First-principles data

compound & symmetry & case & theory & remark & result \\
\hline
(10-10)-oriented In3La3Pt2 surface & P-62m, #189 & 20.2 Å thick & DFT-HSE06 & doubtful: it includes the strain energy of another functional's geometry & surface energy 1.13 J/m² \\
SrRh2P2 & I4/mmm & neutral P interstitial, 25-atom cell, from the pure elements & optB86b-vdW & doubtful: it includes the strain energy of another functional's geometry & defect formation energy 1.14 eV \\